Calculations on Lu substituting for Sc in ScRhCu4 (F-43m) (1 in 4) with rev-vdW-DF2 (remark: doubtful: it includes the strain energy of another functional's geometry) yield a substitutional energy of -0.03 eV.
Calculations on a neutral indium-on-titanium antisite defect in cubic InPtTi6 (Pm-3, #200) (32-atom supercell) with DFT (PBEsol) yield a density of states within about 0.4 eV of the Fermi energy of 1.165 states/eV per atom.